First-principles data

a film of titanium nitride (001) on zirconium carbide (001) was studied in r²SCAN+rVV10, where its work of separation W<sub>sep</sub> equals 1.41 J/m², its work of adhesion (lesser of the work of separation and twice the metal surface energy) equals 1.41 J/m², its equilibrium wetting angle θ<sub>eq</sub> equals 102 ° and its interlayer distance at the interface equals 2.50 angstrom.
Pmmn Cu3Al(100) on F-43m AlSb(111)B was studied in r²SCAN+rVV10, where its minimum distance across the interface d<sub>min</sub> equals 2.46 angstrom and its dipole-induced potential shift at the interface equals -0.22 eV.
Within r²SCAN+rVV10 with HSE06 band edges, a film of cubic Pd<sub>13</sub>Te<sub>3</sub>(110) on cubic cadmium selenide (110) (remark: this method failed a lab check: a barrier's change between two metals on one substrate) is found to have an n-type barrier height of 0.06 eV and a p-type barrier height of 1.34 eV.
Within DFT (r2SCAN), a beryllium contact on InGaAs<sub>2</sub>(001) is found to have a specific interface energy γ<sub>i</sub> of 1.58 J/m².
Within r²SCAN+rVV10 with HSE06 band edges, a trigonal AgScSe<sub>2</sub>(0001)/Ruddlesden-Popper Ba<sub>2</sub>ZrS<sub>4</sub>(110) heterostructure is found to have a valence band offset of AgScSe<sub>2</sub> with respect to Ba<sub>2</sub>ZrS<sub>4</sub> of 1.55 eV and a conduction band offset of AgScSe<sub>2</sub> with respect to Ba<sub>2</sub>ZrS<sub>4</sub> of 1.53 eV.
Within r²SCAN+rVV10, trigonal SrZn<sub>2</sub>P<sub>2</sub>(0001) grown on monoclinic yttrium orthosilicate (10-1) is found to have a work of separation W<sub>sep</sub> of 0.75 J/m², a minimum distance across the interface d<sub>min</sub> of 2.00 angstrom and a dipole-induced potential shift at the interface of 0.32 eV.
a MoPt<sub>2</sub>Si<sub>3</sub> contact on silicon(001) was studied in DFT (r2SCAN), where its specific interface energy γ<sub>i</sub> equals 0.35 J/m².
Within HSE06 + spin-orbit coupling, the indium arsenide/Al<sub>0.8125</sub>Ga<sub>0.1875</sub>As<sub>0.0625</sub>Sb<sub>0.9375</sub> heterojunction on a (110) GaSb substrate is found to have a conduction band offset of Al<sub>0.8125</sub>Ga<sub>0.1875</sub>As<sub>0.0625</sub>Sb<sub>0.9375</sub> with respect to InAs of 1.426 eV, a valence band offset of InAs with respect to Al<sub>0.8125</sub>Ga<sub>0.1875</sub>As<sub>0.0625</sub>Sb<sub>0.9375</sub> of -0.255 eV, a computed band gap E<sub>g</sub> of InAs of 0.253 eV and a computed band gap E<sub>g</sub> of Al<sub>0.8125</sub>Ga<sub>0.1875</sub>As<sub>0.0625</sub>Sb<sub>0.9375</sub> of 1.424 eV.
α-BaCu<sub>2</sub>S<sub>2</sub>(001) grown on tetragonal InGaAs<sub>2</sub>(100) [zincblende (110)] was studied in r²SCAN+rVV10, where its work of separation W<sub>sep</sub> equals 0.97 J/m², its minimum distance across the interface d<sub>min</sub> equals 2.32 angstrom and its dipole-induced potential shift at the interface equals 0.09 eV.
AlB2-type yttrium disilicide (10-10) grown on hexagonal sodium arsenide (10-11) was studied in r²SCAN+rVV10 (remark: this method failed a lab check: work of separation), where its work of separation W<sub>sep</sub> equals 0.82 J/m².
C2/m Al2O3(100) on I-42d CdGeAs2(100) was studied in r²SCAN+rVV10 with HSE06 band edges, where its valence band offset of Al<sub>2</sub>O<sub>3</sub> with respect to CdGeAs<sub>2</sub> equals -3.94 eV and its conduction band offset of Al<sub>2</sub>O<sub>3</sub> with respect to CdGeAs<sub>2</sub> equals 2.24 eV.
Within DFT (r2SCAN), the interface between crystalline Ru<sub>3</sub>Ta and alumina, with 2 O/nm² at the interface (remark: a learned potential made the glass) is found to have a metal work function after separation from the dielectric of 4.974 eV and a work of adhesion W<sub>ad</sub> for rigid separation of 2.113 J/m².